DFT results

r2SCAN+rVV10 predicts that the etch step *Ga + *NH + HCl(g) + H2O(g) → *Ga-Cl + *NH-H + H2O(g) (HCl splitting its H-Cl bond over Ga and NH, with H2O as the proton's relay) on GaN(10-10) surface with one OH on every surface Ga atom and one H on every surface N atom (cell area 0.99 nm²) has a newly formed Ga–Cl bond distance in the product state of 2.32 Å and a newly formed N–H bond distance in the product state of 1.02 Å.